Calculated properties

An added N atom (bonded to 3 Al at 1.82 to 2.00 Å and 1 In at 2.16 Å; 2.6 Å into the amorphous Al2O3 from the interface) at an O vacancy with added N (charge -1; 2.6 Å into the amorphous Al2O3 from the interface) in a stack of bilayer of a-Al2O3 on top of a-InGaZnO4 was studied in PBEsol ΔSCF on HSE06 geometries (remark: atoms' shifts narrowly missed their lab check; one small model of the interface; includes a wider rearrangement of the stack), where its N 1s core level to amorphous InGaZnO4 VBM energy separation (calibrated to one measured peak) equals 394.76 eV.